the first intermediate in the aqueous cleavage of the Ge-Sn bond of GeF3-SnH3 (a cluster model of GeSn) by water, 3 further explicit waters, in pure water, associative path; at this point: adduct by B3LYP-D4/C-PCM -> Ge-Sn distance (bond to the leaving group) 2.641 Å
gas-phase ligand exchange Cu(iPr-amd) + SiH3N(CH3)2 → Cu(N(CH3)2) + SiH3N(C(CH3)(NCH(CH3)2))(CH(CH3)2), iPr-amd: N,N'-diisopropylacetamidinate by PBE0-D3(BJ)//ωB97X-D3(BJ) (remark: not checked against measurements) -> transition-state enthalpy at 298 K (relative to the separated reactants, singlet path, step 1 of 2) -74.7 kJ/mol
P42/nmc-phase HfO2 whose cation sites are 3.12% V and whose anion sites are 1.56% N, stress-free, one quasi-random Hf31VO63N cell by r2SCAN+rVV10 (remark: not checked against measurements; the tetragonal cell is distorted, and is tetragonal only on average) -> theoretical band gap (counting any defect levels) 2.92 eV
HfO2(-111) (monoclinic, hydroxylated, 2.3 terminal OH nm⁻² + 2.3 bridging OH nm⁻²), Hf atom (in C3H9HfNO; bonded to N and O, and to 3 O of the surface) of the adsorbed product of the step (O)2Hf(NEtMe)2* + H2O → (O)2Hf(NEtMe)(OH)* + HNEtMe (earlier: Hf(NEtMe)4 binds at O-H and loses NEtMe as HNEtMe, then the grafted group loses NEtMe as HNEtMe to another O-H), coverage 0.76 per nm² by HSE06 ΔSCF on r2SCAN+rVV10 geometries (remark: not checked against measurements; the product may have lower forms; less sure for a transition metal in a compound) -> core-level Hf 4f7/2 binding-energy shift (relative to Hf bonded to 4 N in gaseous Hf(NEtMe)4) 0.67 eV